Within DFT (PBE), a neutral missing nitrogen atom (v(N)) (site 3 of 8) in monoclinic GeSi5N8 (space group Pm, no. 6) (42 atoms per supercell) is found to have a mean outward shift of the defect site's first shell of neighbours of -0.088 Å and a largest shift of a host atom of 0.216 Å.
Within DFT (PBE), the (100) surface of rutile GeO2 (space group P42/mnm) (4.4 Å film) (remark: doubtful: it includes the strain energy of another functional's geometry) is found to have a surface energy of 0.71 J/m².
Within r2SCAN meta-GGA, CuZnS4 (space group P21/c) is found to have a formation energy of -0.35 eV per atom.
Within DFT (PBEsol), rhombohedral Tl3VSe3S (space group R3m, no. 160) is found to have a hole mass (harmonic mean over directions) of 0.704 m_e and an energy of mixing from Tl3VSe4 and Tl3VS4 in the I-43m structure of -1.394 meV/atom.